crystal, symmetry, system, theory, remark, result
pristine (110) face of NiAl, -, "ordered monolayer of the thiol C11H25NS (R-SH → RS* + ½ H2, R = 11-aminoundecyl), coverage 4.33 molecules nm⁻², 1 per surface cell", r2SCAN+rVV10 on rev-vdW-DF2 geometries, not checked against measurements, "average reaction energy per adsorbate (uncoated surface and gas as reference, negative = favourable) -2.20 eV; work function of the unfunctionalized surface 4.90 eV"
aqueous cleavage of the Si-O bond of Si(OH)F2-OH by HF2⁻ with NH4⁺, -, "explicit solvation by 3 extra waters, 1 molar etchant in preassociated form, associative channel", r2SCAN-D4/SMD//B3LYP-D4, this method missed its lab check, Gibbs free energy barrier at 25 °C (largest rise from the reactants or any preceding minimum) 35.5 kJ/mol; log10 of the Eyring rate constant per bond (s⁻¹) at 25 °C and 1 M preassociated etchant 6.6
α-cristobalite SiO2(101) with 4.9 single silanols per nm², -, "Cl atom (in ClGa; bonded to Ga; accepting an H bond from O) of the adsorbed product of the step O-GaCl2* + H → O-GaCl* + HCl (earlier: GaCl3 monomer binds at O-H and loses Cl as HCl), coverage 0.61 per nm²", r2SCAN ΔSCF on r2SCAN+rVV10 geometries, "its lab check passed, but had no case like this; the product may have lower forms", binding energy Eb of the chlorine 2p3/2 level with respect to the vacuum level of the surface without adsorbates (calibrated to one measured line) 204.75 eV
amorphous indium gallium oxide with an atomic In:Ga ratio of 1:1, -, "O atom (bonded to 1 In and 2 Ga; 3.52 Å from the defect) at an O vacancy (charge +2; the missing O was bonded to 1 In and 2 Ga; nearest metals Ga at 2.1 Å, In at 2.3 Å, Ga at 2.4 Å, Ga at 3.0 Å and In at 3.5 Å)", DFT (r2SCAN), such values missed their lab check; a learned potential made the glass, C_Q (e²qQ/h) of ¹⁷O 7.10 MHz; ηQ 0.37
h-BN, P63/mmc, "B on N's site next to interstitial H, at the measured lattice, charge 0, spin 1/2, about Cs symmetry, nucleus: N with 3 B at 1.43 to 1.46 Å, 2.66 Å from the atom with the most spin, mean of 2 alike", r2SCAN on HSE06 geometries, -, ¹⁴N nuclear quadrupole coupling constant 0.41 MHz; Voronoi atomic spin population ρ 0.021 electrons
OsAl, Pm-3m, "phosphorus trapped by the aluminum vacancy, 8 Os and 6 Al around the phosphorus atom", DFT (r2SCAN), -, shortest P-Os interatomic distance 2.50 Å; shortest P-Al interatomic distance 3.08 Å; P offset from the closest perfect-lattice Al position (a vacancy) 0.00 Å
hydroxylated β-Ga2O3(010) surface with 5.8 terminal and 5.8 bridging OH groups per nm², -, "surface O atom (bonded to H and Ga, and to Al of the adsorbate; 0.2 Å below the adsorbate-free surface's top heavy atom; one of 2 alike) beside the adsorbed product of the step O-H* + AlMe2(OiPr) → O-AlMe(OiPr)* + CH4, adsorbate coverage of 0.73 per nm²", r2SCAN+rVV10, the product may have lower forms, length of the O–H bond 0.96 Å; length of the O–Ga bond 1.89 Å; O(surface)-Al(adsorbate) bond distance 1.99 Å
hydroxylated α-phase Al2O3(0001) at 15.3 bridging OH per nm², -, "reaction O-H* + O-Al(NMe2)2* → (O)2Al(NMe2)* + HNMe2 (later ligand exchange; following O-H* + Al(NMe2)3 → O-Al(NMe2)2* + HNMe2; the grafted Al is bonded to one O and one OH of the surface), simulation cell of area 1.37 nm²", HSE06-D3(BJ)//r2SCAN+rVV10, not checked against measurements, "reaction energy ΔE with the products at infinite separation 0.40 eV; reaction energy at the most stable site found, to the separated products -0.38 eV; surface reaction energy before desorption of the gaseous product -0.35 eV; ΔE_des (gaseous product) 0.74 eV"
aqueous-phase scission of the hafnium–oxygen bond in Hf(OH)3-OHf(OH)3 (a molecular model for HfO2) by the H2PO4⁻ ion, -, "microsolvated by 3 extra waters, 1 mol/L etchant, metal binds the entering ligand first", ωB97M-V/SMD//B3LYP-D4, "this method missed its lab check; includes the metal's uptake of water; the metal may hold too few waters; forms with a further bridge, which can be much lower, were left out", "ΔE_elec of the reactant complex vs. separated reactants -175.2 kJ/mol; ΔEel of the intermediate vs. separated reactants (scissile bond intact, new non-aqua ligand on the metal) -220.3 kJ/mol; electronic energy of TS2 (Hf-O bond cleavage and H transfer) relative to the separated reactants -168.0 kJ/mol; ΔE_elec of the product complex vs. separated reactants -182.2 kJ/mol"
polar orthorhombic Pca21 phase of Hf0.5Zr0.5O2 with selenium on 6.25% of the anion sites, -, "fully relaxed Hf16Zr16O60Se4 supercell, one special quasi-random structure", r2SCAN+rVV10, not checked against measurements, a lattice parameter 5.308 Å; lattice parameter b 5.163 Å; unit-cell edge c 5.106 Å
amorphous indium zinc oxide with an atomic In:Zn ratio of 1:5, -, "Zn atom (neighbours O at 1.94, 1.95, 1.98 and 2.08 Å; nearest metal Zn at 2.69 Å), defect-free quenched configuration #3", LAK ΔSCF on r2SCAN geometries, not checked against measurements; a learned potential made the glass, "Zn 2p chemical shift in binding energy, referenced to the average of all Zn sites in the defect-free film 0.15 eV"
gaseous Sn(vinyl), -, name: vinyltin, binary-encounter-Bethe (BEB) theory on G0W0 levels//ωB97X-D3(BJ), not checked against measurements, electron impact energy at maximum σ_ion 56 eV